Computed values

c-boron phosphide, W_B, charge +1, 2 unpaired electrons, no free-carrier scattering by r2SCAN + T-matrix and Boltzmann transport (remark: this method missed its lab check on dopants that give free carriers; leaves out scattering by the defect's spin or reorientation) -> κL at room temperature with 1 × 10¹⁷ defects/cm³ 465 W/(m K), kL (300 K, defect conc. 1e18 cm⁻³) 429 W/(m K), lattice thermal conductivity at room temperature for a defect concentration of 1 × 10¹⁹ cm⁻³ 294 W/(m K), κL at room temperature with 1 × 10²⁰ defects/cm³ 106 W/(m K)
alpha-beryllium oxide, In_Be, charge -1, no free-carrier scattering, 1e20 defects/cm³, averaged over directions by HSE06 (partly with r2SCAN force constants) + T-matrix and Boltzmann transport (remark: the same calculation in r2SCAN missed its lab check on dopants that give free carriers; the defect's scattering is probably a little low; from a small supercell, whose images affect the defect strongly) -> phonon thermal conductivity kph at room temperature for a Casimir length of 20 nm 36.9 W/(m K), phonon thermal conductivity kph at room temperature for a Casimir length of 100 nm 66.2 W/(m K), phonon thermal conductivity kph at room temperature for a Casimir length of 1000 nm 89.1 W/(m K)
cubic magnesium oxide (MgO) (space group Fm3̄m), B_O, charge +3, B relaxed off the site, like an interstitial beside a vacancy, no free-carrier scattering by PBEsol (partly with r2SCAN force constants) + T-matrix and Boltzmann transport (remark: the same calculation in r2SCAN missed its lab check on dopants that give free carriers; the defect's scattering is probably a little low) -> κL at room temperature with 1 × 10¹⁷ defects/cm³ 54.2 W/(m K), kL (300 K, defect conc. 1e18 cm⁻³) 53.8 W/(m K), lattice thermal conductivity at room temperature for a defect concentration of 1 × 10¹⁹ cm⁻³ 50.5 W/(m K), κL at room temperature with 1 × 10²⁰ defects/cm³ 34.3 W/(m K), 300 K lattice thermal conductivity at a defect density of 1E21 cm-3 14.2 W/(m K)
sapphire (alumina), Ge_Al, charge -1, no free-carrier scattering, 1e20 defects/cm³ by r2SCAN + T-matrix and Boltzmann transport (remark: this method missed its lab check on dopants that give free carriers; the defect's scattering is probably a little low) -> κ_lat perpendicular to c at room temperature 28.4 W/(m K), lattice thermal conductivity along the c axis at room temperature 28.6 W/(m K)